With HSE06-D3(BJ)//r2SCAN+rVV10, we obtain for the reaction Ru(tmm)(CO)3 → RuC7H6O3* (in which the surface's O-H bond parts; Ru(tmm)(CO)3 = tricarbonyl(trimethylenemethane)ruthenium) on hydroxylated hexagonal La2O3(0001), with 10.0 OH per nm² (1.20 nm² cell) (remark: not checked against measurements; the slab has a lower form; the surface has many forms, and lower ones may exist) a reaction energy (from the separated reactants to the adsorbed products) of -1.41 eV.
With optB88-vdW//r2SCAN+rVV10, we obtain for the reaction Hf(NMe2)4 → HfC8H24N4(H)* (in which the surface's O-H bond parts, with what it took from the surface in brackets; Hf(NMe2)4 = tetrakis(dimethylamido)hafnium) at a full inhibitor layer of FC6H4NH2 (bound by FC6H4NH2 + OH* → C6H5NF* + H2O; 3.3 per nm²), less one molecule per cell, on amorphous HfO2 with 6.7 OH/nm² (1.19 nm² cell) (remark: not checked against measurements; from a constrained structure, not a true saddle; one patch of a glass that a learned potential made) a transition-state energy (relative to the separated reactants) of -1.43 eV.
Calculations on the reaction O-[C3H9Si]* + MoO2Cl2 → O-MoOCl2(O[C3H9Si])* at a full inhibitor layer of (dimethylamino)trimethylsilane (bound by SiMe3(NMe2) + H* → SiC3H9* + C2H7N; 3.3 per nm²), less one molecule per cell, on Si0.5Ge0.5(100) terminated with OH on the Si atom and H on the Ge atom of every dimer, on alternate sides of the row (1.22 nm² cell, gas at 10 Pa) with transition-state theory on rev-vdW-DF2//r2SCAN+rVV10 (remark: not checked against measurements; one random arrangement of the alloy; with estimated vibrations) yield a log10 of the rate constant of the reaction from the adsorbed state in s⁻¹ (400 °C) of 0.6.
With r2SCAN+rVV10, we obtain for bis(ethylbenzene)molybdenum adsorbed on Si(100)-2×1:Cl, with a single Cl on every dimer atom (1.18 nm² cell) (remark: an electron probably moves on adsorption) a change in the cell's dipole moment on adsorption (positive if its positive end points outward) of 1.21 e Å, a zero-point correction to the adsorption energy of 0.05 eV and a harmonic entropy of adsorption (250 °C, 1 bar) of -195 J/(mol K).
With transition-state theory on HSE06-D3(BJ)//r2SCAN+rVV10, we obtain for the reaction O-H* + Zr(NMe2)4 → O-Zr(NMe2)3* + HNMe2 (Zr(NMe2)4 = tetrakis(dimethylamido)zirconium) at a full inhibitor layer of butanethiol (bound by BuSH + OH* → C4H9S* + H2O; 3.0 per nm²) on hydroxylated m-ZrO2(-111) surface (4.5 bridging OH/nm²) (1.33 nm² cell, gas at 10 Pa) (remark: not checked against measurements; an unconfirmed saddle; other bonds change too; the true top may be higher; with estimated vibrations) a log10 of the reaction probability per collision (250 °C) of -3.2.
Calculations on the reaction MoO2Cl2 → MoO2Cl2* (between the inhibitors) at a full inhibitor layer of octylphosphonic acid (bound by OctPO3H2 → PC8H18O3* + ½ H2; 5.9 per nm²), less one molecule per cell, on bare Mo(110) (1.54 nm² cell) with r2SCAN+rVV10 (remark: not checked against measurements; the reference layer relaxed to a lower form; the top may be a constrained point on the way into the layer) yield a transition-state energy (relative to the separated reactants) of 0.15 eV and an activation barrier (from the adsorbed state) of 1.02 eV.
With r2SCAN+rVV10, we obtain for the reaction Si-H* + Hf(NEtMe)4 → Si-Hf(NEtMe)3* + HNEtMe (Hf(NEtMe)4 = tetrakis(ethylmethylamido)hafnium) on α-cristobalite SiO2(101) surface with 4.9 Si-H groups per nm² (1.63 nm² cell) a H-N distance at the transition state (a bond that the reaction forms) of 1.21 Å, a Hf-Si distance at the transition state (a bond that the reaction forms) of 3.98 Å, a Si-H distance at the transition state (a bond that the reaction breaks) of 2.03 Å and a lower bound on the transition state's imaginary frequency of 398 cm-1.
With transition-state theory on optB88-vdW//r2SCAN+rVV10, we obtain for triisobutylaluminium adsorbed on a full inhibitor layer of aniline (bound by aniline → C6H6N* + ½ H2; 2.7 per nm²) on pristine W(110) (1.48 nm² cell, gas at 10 Pa) (remark: not checked against measurements; with estimated vibrations) a log10 of the equilibrium fractional coverage by the intact molecule, ignoring reactions (250 °C) of -0.8.
Calculations on MoCl5 adsorbed on a full inhibitor layer of (dimethylamino)trimethylsilane (bound by SiMe3(NMe2) + H* → SiC3H9* + C2H7N; 2.7 per nm²), less one molecule per cell, on amorphous MoO3 with 4.1 OH/nm² (model of the native oxide on Mo) (1.46 nm² cell) with r2SCAN+rVV10 (remark: not checked against measurements; one patch of a glass that a learned potential made) yield a molecular adsorption energy (negative if bound) of -1.19 eV.
With r2SCAN+rVV10, we obtain for the reaction HfCp(NMe2)3 → C11H22HfN3* + H* (by C-H scission; HfCp(NMe2)3 = (cyclopentadienyl)tris(dimethylamido)hafnium) at a full inhibitor layer of butanoic acid (bound by nPrCOOH → C4H7O2* + ½ H2; 6.1 per nm²) on pristine Cu(111) (1.48 nm² cell) (remark: not checked against measurements; a surface atom is drawn up, over an unknown barrier; from a constrained structure, not a true saddle; the inhibitors move aside, over an unknown barrier) a transition-state energy (relative to the separated reactants) of 3.29 eV, an activation barrier (from the adsorbed state) of 3.84 eV and a shift of the transition-state energy by the inhibitor (inhibited less uninhibited surface, each at its best site) of 3.94 eV.
Calculations on the initial uptake of dimethylbis(methylcyclopentadienyl)hafnium with no inhibitor on TiN(111), with a full layer of O in the places of the next N, and H on one O in three versus amorphous SiO2 with 4.1 OH per nm² (precursor at 10 Pa) with transition-state theory on rev-vdW-DF2//r2SCAN+rVV10 (no better than guessing on published processes) (remark: this method missed its lab check on sticking probabilities; first steps on ideal surfaces, not a film's selectivity; one patch of a glass that a learned potential made; the slab has a lower form; this approach missed its lab check on selectivity; uptake on oxidised TiN may be too high) yield a log10 of the uptake rate on oxidised TiN over that on SiO2 (150 °C) of -1.3, a log10 of the uptake rate on oxidised TiN over that on SiO2 (250 °C) of -0.9 and a log10 of the uptake rate on oxidised TiN over that on SiO2 (350 °C) of -0.6.
Calculations on tetrakis(ethylmethylamido)hafnium adsorbed on bare TaN(100), cubic phase, distorted (1.54 nm² cell) with optB88-vdW//r2SCAN+rVV10 (remark: not checked against measurements; a structure isn't fully relaxed; its electronic state is in doubt; the ideal slab's distortion is peculiar to this cell) yield a molecular adsorption energy (negative if bound) of -3.44 eV.
With HSE06-D3(BJ)//r2SCAN+rVV10, we obtain for the reaction [C6H5FN]* + MoCl5 → Cl* + [C6H5FN]MoCl4 at a full inhibitor layer of FC6H4NH2 (bound by FC6H4NH2 + OH* → C6H5NF* + H2O; 3.6 per nm²), less one molecule per cell, on amorphous Al2O3 with 7.2 OH/nm² (1.11 nm² cell) (remark: not checked against measurements; from a constrained structure, not a true saddle; one patch of a glass that a learned potential made; the products lie above the transition state; the slab has a lower form) a transition-state energy (relative to the separated reactants) of -0.68 eV.
Calculations on the reaction O-H* + Ru(EtCp)2 → O-Ru(EtCp)* + EtCpH (Ru(EtCp)2 = bis(ethylcyclopentadienyl)ruthenium) on Cu2O(100) with 5.6 bridging OH per nm² (a model of copper's native oxide) (1.43 nm² cell, gas at 10 Pa) with transition-state theory on optB88-vdW//r2SCAN+rVV10 (remark: r2SCAN+rVV10 missed its lab check on sticking probabilities) yield a log10 of the rate constant of the reaction from the adsorbed state in s⁻¹ (250 °C) of -6.9.
With HSE06-D3(BJ)//r2SCAN+rVV10, we obtain for the reaction O-H* + MoO2Cl2 → O-MoO2Cl* + HCl at a full inhibitor layer of acetylacetone (enol) (bound by Hacac + OH* → C5H7O2* + H2O; 2.8 per nm²) on wurtzite-structure (B4) CoO(0001) with 5.7 bridging OH per nm², standing in for the native oxide of cobalt (1.40 nm² cell) (remark: not checked against measurements) a reaction energy (from the separated reactants to the separated products) of -1.03 eV.
With transition-state theory on optB88-vdW//r2SCAN+rVV10, we obtain for the reaction N-H* + MoCl5 → N-MoCl4* + HCl at a full inhibitor layer of butyltrihydroxysilane (bound by Si(nBu)(OH)3 + NH2* → SiC4H11O3* + NH3; 3.4 per nm²) on NH2/NH-terminated amorphous Si3N4 (4.3 NH2/nm², 4.3 NH/nm²) (1.16 nm² cell, gas at 10 Pa) (remark: not checked against measurements; a higher saddle may lie on the way; from a constrained structure, not a true saddle; its edge-sharing tetrahedra may be unusually reactive; its electronic state is in doubt; one patch of a glass that a learned potential made; the slab has a lower form; with estimated vibrations) a log10 of the rate constant of the reaction from the adsorbed state in s⁻¹ (400 °C) of -12.0.
With optB88-vdW//r2SCAN+rVV10, we obtain for the reaction O-H* + MoF6 → O-MoF5* + HF (with that O pulled off the surface in the product's settled form) on amorphous InGaZnO4 with 6.9 OH/nm² (1.16 nm² cell) (remark: r2SCAN+rVV10 missed its lab check on barriers; a lower, reacted state exists; includes a rearrangement of the surface; one patch of a glass that a learned potential made; other bonds change too; the slab has a lower form) an activation barrier (from the adsorbed state) of 1.01 eV.
With rev-vdW-DF2//r2SCAN+rVV10, we obtain for tricarbonyl(trimethylenemethane)ruthenium adsorbed on Ru(0001) slab carrying a complete H adlayer in the fcc hollows (1.01 nm² cell) (remark: not checked against measurements) a molecular adsorption energy (negative if bound) of -0.41 eV.
With rev-vdW-DF2//r2SCAN+rVV10, we obtain for the reaction Ru(tmm)(CO)3 → Ru(tmm)(CO)2* + CO* (Ru(tmm)(CO)3 = tricarbonyl(trimethylenemethane)ruthenium) at a full inhibitor layer of imidazole (bound by imidazole → C3H3N2* + ½ H2; 3.9 per nm²), less one molecule per cell, on TiN (100), bare (1.78 nm² cell) (remark: not checked against measurements; the inhibitors move aside, over an unknown barrier) a reaction energy (from the separated reactants to the adsorbed products) of -0.76 eV.
Calculations on the reaction Ru(acac)(CO)2* + H2 → RuH(CO)2* + Hacac on amorphous Ta2O5 with 4.7 OH per nm², carrying the product of O-H* + Ru(acac)2(CO)2 → O-Ru(acac)(CO)2* + Hacac (1.27 nm² cell, gas at 10 Pa) with transition-state theory on rev-vdW-DF2//r2SCAN+rVV10 (remark: not checked against measurements; a lower path may exist; one patch of a glass that a learned potential made; the precursor's own reaction is doubtful; the reference surface relaxed to a lower form; the slab has a lower form) yield a Arrhenius activation energy of the reaction from the adsorbed state (250 °C) of 1.68 eV, a log10 of the rate constant of the reaction from the adsorbed state in s⁻¹ (250 °C) of -5.6, a log10 of the reverse rate constant in s⁻¹ (250 °C) of 1.6 and a log10 of the reaction probability per collision (250 °C) of -18.1.
With optB88-vdW//r2SCAN+rVV10, we obtain for the reaction Mo(PhEt)* + H2 → Mo(H2)* + PhEt on amorphous WO3 with 4.1 OH per nm² (a model of tungsten's native oxide), carrying the product of Mo(PhEt)2 → Mo(PhEt)* + PhEt (1.46 nm² cell) (remark: not checked against measurements; a lower path may exist; from a constrained structure, not a true saddle; one patch of a glass that a learned potential made; the precursor's own reaction is doubtful) an activation barrier (from the adsorbed state) of 1.14 eV and a transition-state energy (relative to the separated reactants) of 0.99 eV.
With r2SCAN+rVV10, we obtain for the reaction Ru(PhEt)(Et-chd) → Ru(PhEt)* + Et-chd* (Ru(PhEt)(Et-chd) = (1-ethyl-1,4-cyclohexadiene)(ethylbenzene)ruthenium) on bare Co(0001) (1.47 nm² cell) (remark: not checked against measurements) a reaction energy (from the separated reactants to the adsorbed products, with the surface annealed) of -3.41 eV.
Calculations on MoO2Cl2 adsorbed on bare NiSi(010), in the setting Pnma, whose b is the shortest axis (1.13 nm² cell) with transition-state theory on rev-vdW-DF2//r2SCAN+rVV10 (remark: not checked against measurements; a structure isn't fully relaxed; includes a rearrangement of the surface; the adsorbed molecule has a nearly broken bond; the slab has a lower form) yield a Arrhenius activation energy of molecular desorption (250 °C) of 3.01 eV, a log10 of the rate constant of molecular desorption in s⁻¹ (150 °C) of -18.0, a log10 of the rate constant of molecular desorption in s⁻¹ (250 °C) of -11.1, a log10 of the rate constant of molecular desorption in s⁻¹ (350 °C) of -6.5 and a log10 of the rate constant of molecular desorption in s⁻¹ (450 °C) of -3.2.
Calculations on the reaction Ru(C5H5)(CO)2* + H2 → RuH(C5H5)(CO)2* + H* (with that H on an atom that held the fragment) on O-Ru(C5H5)(CO)2*-bearing amorphous TiO2 (4.1 OH per nm²) from O-H* + Ru(C5H5)(C2H5)(CO)2 → O-Ru(C5H5)(CO)2* + C2H6 (1.46 nm² cell, gas at 10 Pa) with transition-state theory on optB88-vdW//r2SCAN+rVV10 (remark: not checked against measurements; one patch of a glass that a learned potential made) yield a Arrhenius activation energy of the reaction from the adsorbed state (250 °C) of 1.29 eV, a log10 of the rate constant of the reaction from the adsorbed state in s⁻¹ (250 °C) of -0.7 and a log10 of the forward rate per site in s⁻¹, ignoring the reverse reaction (250 °C) of -8.4.